scalar-relativistic r2SCAN gives the isolated neutral Sc–Ta diatomic system (different orbitals for different spins, lowest state found) (remark: spin-contaminated, so the true ground state's may differ) a net number of unpaired spins at a separation of 1.3 Å of 0.00, a net number of unpaired spins at a separation of 1.4 Å of 0.00, a net number of unpaired spins at a separation of 1.5 Å of 0.00 and a net number of unpaired spins at a separation of 1.6 Å of 0.00.
scalar-relativistic ωB97M-V gives the isolated neutral Y–W diatomic system (different orbitals for different spins, lowest state found) (remark: unlike r2SCAN's) a net number of unpaired spins at a separation of 1.8 Å of 3.